Calculated properties

Formula & System & Theory & Ti 3d AO contribution to the excess-electron MO (rearranged anion) [%] & Cl 3p AO contribution to the excess-electron MO (rearranged anion) [%] & Part of the additional electron's orbital in the structurally rearranged anion not attributable to the isolated atoms' occupied shells [%] & Spatial extent (rms radius) of the excess-electron orbital in the anion at its rearranged geometry [Å] \\
\hline
gaseous TiEtCl2 & name: dichloro(ethyl)titanium & ωB97M-V//ωB97X-D3(BJ) & 90 & 4 & 5 & 1.1 \\